Within GW (G₀W₀@r²SCAN), moissanite-6H (SiC) is found to have a calculated min. direct gap of 4.304 eV. Experimentally, SiC (3C, F-43m) has a smallest direct gap of 6.0 eV (298 K). Within HISS+SOC, HfTaIn₄ [P4/mmm] ((001) in-plane biaxial strain of +2%, no out-of-plane cell relaxation) is found to have a calculated band gap of 0.00 eV. BaZrV₂O₈ [P3̄m1] was studied in HISS+SOC (remark: without LO-TO splitting), where its top zone-centre optical mode equals 1034 cm^-1. Within SevenNet-l3i5 (machine-learned potential), VAu [P2/m] (remark: doubtful: the cells may differ in a second way, such as a distortion that only some of them made, so their differences needn't come from the stated change) is found to have a highest phonon frequency at q = 0 for the cell used in the calculation of 223.9 cm^-1. HfCu₂Al [P6₃/mmc] was studied in SevenNet-0 (machine-learned potential), where its bulk modulus B equals 150 GPa. MgPb₄Se₅ [R3m] was studied in PBEsol, where its calculated band gap equals 0.58 eV. Hf₃ZnAl₃Si₂ [P6̄2m] was studied in PBEsol, where its frequency of the lowest Γ-point optical mode (negative values denote imaginary frequencies) equals 101.3 cm^-1, its phonon-limited basal-plane resistivity at 300 K equals 65.53 μΩ-cm, its phonon-limited resistivity along the c axis at 300 K equals 105.2 μΩ-cm, its electron-phonon coupling parameter equals 0.559 and its electronic mean free path ℓ at 300 K equals 3.334 nm. Within HSE06, CdSiPBi [I212121] is found to have a calculated band gap of 0.35 eV. TlGaAl3As5 [Imm2] was studied in PBEsol, where its frequency of the lowest Γ-point optical mode (negative values denote imaginary frequencies) equals 34.59 cm^-1. CdZn₂STe₂ [I4̄m2] (uniaxial [001] strain of +3%, laterally clamped) was studied in r2SCAN, where its E_strain equals 5.342 meV atom⁻¹ and its σ (uniaxial, tension positive) equals 2.064 GPa. AgMg₂GaO₄ [I4̄2m] was studied in vdW-DF-cx, where its directionally averaged hole effective mass (harmonic mean) equals 2.232 mₑ. Within LDA, LuAu₂Si₂ [I4/mmm] is found to have a density of states within about 0.2 eV of the Fermi energy of 0.228 states/eV per atom.